## Nb2Co21B6 (space group Fm-3m)
r2SCAN results
largest atom-resolved magnetic moment: 2.10 μB
saturation magnetization: 1.02 T
magnitude of the spin polarization at the Fermi level: 39 %
energy advantage of parallel spin alignment over the best alternative arrangement: 18 meV per magnetic atom

## Fe5Pt (space group Cmmm)
r2SCAN results
largest atom-resolved magnetic moment: 2.98 μB
saturation magnetization: 2.27 T
magnitude of the spin polarization at the Fermi level: 31 %
energy advantage of parallel spin alignment over the best alternative arrangement: 191 meV per magnetic atom

## rhombohedral Ba2As (space group R-3m)
r2SCAN+rVV10 results
remark: the magnetic order is undecided
largest atom-resolved magnetic moment: 0.05 μB
saturation magnetization: 0.07 T
magnitude of the spin polarization at the Fermi level: 45 %

## monoclinic LiBa2Fe2N3 (space group C2/c)
r2SCAN results
largest atom-resolved magnetic moment: 2.48 μB
saturation magnetization: 0.00 T
energy advantage of parallel spin alignment over the best alternative arrangement: -435 meV per magnetic atom